Calculated properties

Within DFT-HSE06, AgCuSc2Se4 (space group I-42m) (uniaxial strain ε = +0.75% along [001]) is found to have a computed band gap of 2.3 eV.

ScAlN2 (space group I4_1/amd) was studied in DFT-HSE06, where its computed band gap equals 2.1 eV.